First-principles data

Compound & Symmetry & Case & Method & Remark & Result \\
\hline
monoclinic HfO2 & P21/c & vacancy of Hf next to interstitial H, charge -1 & r²SCAN & - & Bader partial charge q on one hafnium atom lying 3.7 Å from the defect center 2.61 e; Bader partial charge q on one hafnium atom lying 3.9 Å from the defect center 2.66 e \\
metal-insulator-metal structure with W(110) electrodes and an amorphous HfO$_2$ dielectric & - & Hf atom (bonded to 4 O at 2.00 to 2.04 Å and 1 W at 3.18 Å; 2.5 Å into the amorphous HfO2 from the electrode's outer plane) in a stack & r²SCAN & one small model of the interface; the stack has a lower, rebuilt form & Hf Bader charge (ground state) 2.36 e; electron accumulation on the atom upon its core ionization, counted over bands within approx. 1 eV of the Fermi level 0.57 \\
amorphous SiO$_2$ after drying, with 1.4 free OH/nm² and exposed, strained Si centers & - & Hf atom (in Cl3Hf; bonded to 3 Cl, and to O of the surface) of reacted HfCl4 (split into Cl3Hf (on O) and Cl (on Si)), coverage 0.69 per nm² & r2SCAN on r2SCAN+rVV10 geometries & one small patch, and a learned potential made the glass; the surface is metastable, as it has a lower form; other products may be lower & Hf Bader charge (ground state) 2.39 e; QTAIM charge of Hf in the presence of the core hole, including the hole's charge 2.44 e; increase in the adsorbate's Bader electron population with the core hole (an overestimate of the charge transfer) 0.25 \\
monoclinic HfO$_2$(010) sandwiched between TiN(001) electrodes with an excess of 3.7 O atoms/nm² & - & Hf atom (bonded to 6 O at 1.99 to 2.21 Å; bonded to the added O; 3.1 Å into the monoclinic HfO2(010) from the electrode's outer plane) at interstitial O (1.7 Å into the monoclinic HfO2(010) from the electrode's outer plane) in a stack & r²SCAN & one small model of the interface; includes a wider rearrangement of the stack & Hf Bader charge (ground state) 2.70 e; electron accumulation on the atom upon its core ionization, counted over bands within approx. 1 eV of the Fermi level 0.35 \\
junction of amorphous HfO$_2$ and amorphous SiO$_2$ between TiN(001) slabs with its oxygen content raised by 1.7 atoms per square nanometer & - & Hf atom (bonded to 1 N at 1.96 Å and 5 O at 2.09 to 2.33 Å; 1.9 Å from the defect's centre; 3.5 Å into the amorphous HfO2 from the electrode's outer plane) at an O vacancy (2.1 Å into the amorphous HfO2 from the electrode's outer plane) in a stack & r²SCAN & one small model of the interface; includes a wider rearrangement of the stack; atoms move off their sites & Hf Bader charge (ground state) 2.61 e \\
Si(100)-(2×1) with two F atoms per dimer, one at each end & - & Hf atom (in Cl3Hf; bonded to 3 Cl, and to 3 F of the surface) of reacted HfCl4 (split into Cl3FHf (with F from the slab, on F) and Cl (on Si)), coverage 0.85 per nm² & r2SCAN on r2SCAN+rVV10 geometries & other products may be lower & Hf Bader charge (ground state) 2.46 e; QTAIM charge of Hf in the presence of the core hole, including the hole's charge 2.52 e; increase in the adsorbate's Bader electron population with the core hole (an overestimate of the charge transfer) 0.25 \\
amorphous Si$_3$N$_4$ surface with 4.3 NH$_2$ and 4.3 NH groups per nm² & - & Hf atom (bonded to 4 F, and to 2 N of the surface) of intact adsorbed HfF4, coverage 0.86 per nm² & r2SCAN on r2SCAN+rVV10 geometries & one small patch, and a learned potential made the glass; the surface is metastable, as it has a lower form & Hf Bader charge (ground state) 2.71 e; QTAIM charge of Hf in the presence of the core hole, including the hole's charge 2.92 e; increase in the adsorbate's Bader electron population with the core hole (an overestimate of the charge transfer) 0.29 \\
amorphous HfO2 between Ti3AlC(001) electrodes & - & Hf atom (bonded to 5 O at 1.96 to 2.15 Å; 5.4 Å into the amorphous HfO2 from the electrode's outer plane) in a stack & r²SCAN & one small model of the interface; the stack's own moments are left out & Hf Bader charge (ground state) 2.63 e \\
orthorhombic Hf0.5Zr0.5O2 between TiN(111) electrodes with 5.6 more O per nm² & - & Hf atom (bonded to 7 O at 2.05 to 2.82 Å; 3.0 Å into the orthorhombic Hf0.5Zr0.5O2 from the electrode's outer plane that the polarization points towards) in a stack & r²SCAN & one small model of the interface; the oxide has a head-to-head domain wall & Hf Bader charge (ground state) 2.52 e; electron accumulation on the atom upon its core ionization, counted over bands within approx. 1 eV of the Fermi level 0.67 \\
single Hf atom on S-deficient freestanding monolayer 1H-WS$_2$, two neighbouring S atoms removed from the top surface & - & where it lands from below & r2SCAN+rVV10 & - & QTAIM charge of Hf 1.34 e; Hirshfeld magnetic moment of Hf 1.30 μB; M$_{tot}$ 2 μB; shortest hafnium–sulfur distance 2.36 Å; shortest hafnium–tungsten distance 3.29 Å \\
ZrHfO$_4$ & Pc, No. 7 & N-F pair (N$_{\mathrm{O}}$–F$_{\mathrm{O}}$), polar orthorhombic phase, Hf and Zr in alternate (001) planes, charge 0, on the O site with 2 Zr at 2.04 to 2.16 Å and 1 Hf at 2.13 Å and the O site with 2 Hf at 2.12 to 2.24 Å and 2 Zr at 2.15 to 2.26 Å & r²SCAN & - & Bader partial charge q on one hafnium atom lying 1.8 Å from the defect center 2.62 e; Bader partial charge q on one zirconium atom lying 1.8 Å from the defect center 2.60 e; Bader partial charge q on one oxygen atom lying 2.4 Å from the defect center -1.34 e; Bader partial charge q on one zirconium atom lying 2.7 Å from the defect center 2.63 e; ⟨q$_{Bader}$⟩ over 2 O atoms at 2.7 Å from the defect centre -1.33 e; Bader partial charge q on one oxygen atom lying 2.9 Å from the defect center -1.33 e \\
hydroxylated h-La$_2$O$_3$(0001) with 10.0 OH nm⁻² & - & Hf atom (in Cl3Hf; bonded to 3 Cl, and to 3 O of the surface) of the adsorbed product of the step O-H* + HfCl4 → O-HfCl3* + HCl, coverage 0.83 per nm² & r2SCAN on r2SCAN+rVV10 geometries & one of several forms of this termination; the surface is metastable, as it has a lower form; the product may have lower forms; a little less sure, as it converged slowly & QTAIM charge of Hf in the presence of the core hole, including the hole's charge 2.59 e; increase in the adsorbate's Bader electron population with the core hole (an overestimate of the charge transfer) 0.49 \\
an extra Hf atom in amorphous TaN & - & relaxed from the largest voids, mean over sites & r²SCAN & a learned potential made the glass & Bader charge of Hf at the transition state of the easiest hop 1.92 e; Bader volume of Hf at the transition state of the easiest hop 12.8 Å^3; on-site magnetic moment of hafnium at the saddle point of the lowest-activation-energy hop 0.0 μB; nearest-neighbour distance of Hf at the saddle point of the lowest-barrier hop 2.04 Å \\
clean (0001) surface of ruthenium & - & Hf atom (in Cl3Hf; bonded to 3 Cl, and to 3 Ru of the surface) of the adsorbed product of the step HfCl4 → HfCl3* + Cl*, coverage 0.99 per nm² & r2SCAN on r2SCAN+rVV10 geometries & the product may have lower forms & Hf Bader charge (ground state) 1.97 e; QTAIM charge of Hf in the presence of the core hole, including the hole's charge 1.66 e; increase in the adsorbate's Bader electron population with the core hole (an overestimate of the charge transfer) 1.14 \\
(111)-oriented bixbyite In$_2$O$_3$ with a bare surface & - & Hf atom (in Cl3Hf; bonded to 3 Cl, and to 2 O of the surface) of the adsorbed product of the step HfCl4 → HfCl3* + Cl*, coverage 0.56 per nm² & r2SCAN on r2SCAN+rVV10 geometries & the product may have lower forms & Hf Bader charge (ground state) 2.44 e; QTAIM charge of Hf in the presence of the core hole, including the hole's charge 2.47 e; increase in the adsorbate's Bader electron population with the core hole (an overestimate of the charge transfer) 0.45 \\
monoclinic HfO$_2$(010) sandwiched between Mo(110) electrodes with 5.6 additional O atoms/nm² & - & Hf atom (bonded to 6 O at 2.04 to 2.31 Å; 2.7 Å into the monoclinic HfO2(010) from the electrode's outer plane) in a stack & r²SCAN & one small model of the interface & Hf Bader charge (ground state) 2.54 e; electron accumulation on the atom upon its core ionization, counted over bands within approx. 1 eV of the Fermi level 0.48 \\
clean (0001) surface of cobalt & - & Hf atom (bonded to 4 Cl, and to 3 Co of the surface) of intact adsorbed HfCl4, coverage 1.19 per nm² & r2SCAN on r2SCAN+rVV10 geometries & - & Hf Bader charge (ground state) 1.97 e; QTAIM charge of Hf in the presence of the core hole, including the hole's charge 1.66 e; Hf local magnetic moment (spin part, ground state) -0.45 μB; Hf atomic spin moment (core-hole state) -0.69 μB; increase in the adsorbate's Bader electron population with the core hole (an overestimate of the charge transfer) 1.14 \\